Calculated properties

PtHf$_{2}$S$_{6}$ (P$\bar{3}$m1), neutral Hf-on-Pt antisite (HfPt), 36-atom cell, from the pure elements | vdW-DF-cx (remark: doubtful: it includes the strain energy of another functional's geometry) | formation enthalpy -2.8 eV
In6GaTe6Se (Cm), neutral Ga-on-Te antisite (site 1 of 6), 42-atom cell | HSE06 | electronic density of states near the Fermi level (within about 0.4 eV) 0.304 states/eV per atom
Al$_{2}$Co$_{3}$Mo (P4/mmm), (110) surface, 5.8 Å film | PBEsol | surface energy σ 2.7 J/m^2
MnNiS4 (Imma) | HISS (remark: not the ground state) | electronic density of states near the Fermi level (within about 0.4 eV) 0.091 states/eV per atom | DOS spin polarization near E$_{F}$ 98.57 % | largest on-site spin moment 3.566 μB
PtLaSbO$_{6}$ (P312), (11$\bar{2}$0) surface, 5.3 Å film | r2SCAN+rVV10 | calculated smallest valence-to-conduction band gap at the same k-point 1.344 eV
Cu$_{4}$Au$_{5}$Ge (P4/mmm), (110) surface, 6.6 Å film | PBEsol (remark: doubtful) | electronic density of states near the Fermi level (within about 0.2 eV) 0.383 states/eV per atom
Co$_{5}$Ti (Cmmm), (100) surface, 3.5 Å film | r2SCAN+SOC (remark: doubtful) | surface energy σ 2.4 J/m^2
ordered In$_{0.625}$Ga$_{0.375}$As (R3), Al at the Ga position (AlGa), 1 in 6 | r2SCAN0 (remark: doubtful: the k-mesh, or the interpolation on it, may be too coarse) | calculated widest DOS gap near the Fermi level E$_{F}$ 0.918 eV | calculated gap between the highest occupied and lowest unoccupied levels 0.918 eV
Pt$_{4}$Ru$_{4}$Mo$_{4}$W$_{3}$Ta (Immm) | HSE06 | volume per atom 15 Å³/atom
GaAu$_{2}$MgBa (I$\bar{4}$m2), neutral Mg-on-Au antisite (MgAu), 25-atom cell | LDA | electronic density of states near the Fermi level (within about 0.4 eV) 0.549 states/eV per atom
Sn$_{2}$CaS$_{4}$ (Ama2) | PBEsol | calculated widest DOS gap near the Fermi level E$_{F}$ 1.157 eV | calculated gap between the highest occupied and lowest unoccupied levels 1.157 eV
In2Te (Cmcm), (010) surface, 19.4 Å film | r2SCAN+SOC | electronic density of states near the Fermi level (within about 0.2 eV) 0.324 states/eV per atom
Mo$_{3}$TaS$_{3}$Se$_{5}$ (P3m1) | rev-vdW-DF2 | a-axis lattice constant 3.290 Å | c-axis lattice parameter 25.45 Å
RbKMg2BiSb (Imm2) | WC (remark: doubtful) | hole effective mass m$_{h}$* harmonically averaged over directions 0.460 m₀
Mg$_{5}$P$_{8}$ (C2/m), Sc at the Mg position (ScMg) (site 3 of 3), 1 in 10 | r²SCAN | energy of substitution -1.1 eV
SnGe7 (Pm) | r2SCAN+rVV10 | electronic density of states near the Fermi level (within about 0.4 eV) 0.044 states/eV per atom
AgRuScY (P4mm), (110) surface, 11.7 Å film | PBEsol | workfunction 3.6 eV
ordered In$_{0.25}$Ga$_{0.75}$P$_{0.5}$As$_{0.5}$ (R3m), neutral interstitial As ($\mathrm{As_{i}}$), 48-atom cell, from the pure elements | MACE-MPA-0+D3(BJ) (machine-learned potential) | formation enthalpy 2.2 eV
ZnCuPt$_{2}$ (R$\bar{3}$m), neutral vacant Cu site (VCu), 36-atom cell, from the pure elements | HSE06 (remark: doubtful: it includes the strain energy of another functional's geometry) | formation enthalpy 1.0 eV
Sc4SiTe3 (I4/mmm), (100) surface, 5.7 Å film | HSE06 | workfunction 3.6 eV
ReMoW$_{2}$S$_{8}$ (Imm2), neutral Mo-on-W antisite (MoW), 24-atom cell | r2SCAN+rVV10 | mean radial displacement of the defect's first coordination shell (positive outward) 0.002 Å
AgCu$_{2}$Au (P4/mmm) | AM05 | electronic density of states near the Fermi level (within about 0.4 eV) 0.289 states/eV per atom
SnMnTl$_{2}$Te$_{4}$ (I$\bar{4}$2m), (100) surface, 4.2 Å film | PBEsol (remark: not the ground state) | largest on-site spin moment 4.276 μB
InNb$_{6}$S$_{8}$ (P3), neutral In-on-S antisite (InS) (site 4 of 4), 30-atom cell | OFR2 | electronic density of states near the Fermi level (within about 0.4 eV) 0.379 states/eV per atom
HgCd$_{2}$Mg$_{3}$S$_{6}$ (Cm), neutral vacant Cd site (VCd) (site 2 of 2), 36-atom cell, from the pure elements | LDA (remark: doubtful: it includes the strain energy of another functional's geometry) | formation enthalpy 4.5 eV
GaAuZr$_{6}$ (Pm$\bar{3}$), neutral Zr-on-Au antisite (ZrAu), 32-atom cell, from the pure elements | PET-MAD-S 1.6 (machine-learned potential) | formation enthalpy 1.9 eV
GaMn$_{3}$Hf$_{2}$ (R$\bar{3}$m), neutral Mn-on-Ga antisite (MnGa), 24-atom cell | PBEsol | mean radial displacement of the defect's first coordination shell (positive outward) -0.031 Å | maximum displacement of a host atom from its unrelaxed position 0.033 Å
AuSn2Sb (R3m) | PBEsol | θ$_{D}$ from elastic constants 144.3 K
VTiHf$_{2}$O$_{8}$ (Pmmm) | HSE06 (remark: doubtful) | calculated widest DOS gap near the Fermi level E$_{F}$ 2.476 eV
TiV5Sb2 (P-4m2), Bi substituting for Sb, 1 in 8 | r2SCAN+D3(BJ)+SOC (remark: doubtful: it includes the strain energy of another functional's geometry) | energy of substitution 1.6 eV
PtBa$_{2}$Si (R3m), neutral vacant Pt site (VPt), 28-atom cell | v2-sregTM | electronic density of states near the Fermi level (within about 0.4 eV) 0.793 states/eV per atom
ordered CaPdAl$_{2}$Si$_{0.5}$Ge$_{0.5}$ (Amm2) | PET-MAD-S 1.6 (machine-learned potential) | formation energy -0.7 eV per atom